Calculated properties

Task: estimate the PET-OMAD-S (machine-learned potential) result for GaAlSb2 (gallium aluminum antimonide) (P-4m2) (-3% biaxial strain in the (001) plane, other dimensions held).
Answer: lowest zone-center optical phonon frequency (negative if imaginary) 50.48 cm-1

Task: estimate the RPBE result for GaN (P63/mmc).
Answer: lowest zone-center optical phonon frequency (negative if imaginary) -52.59 cm-1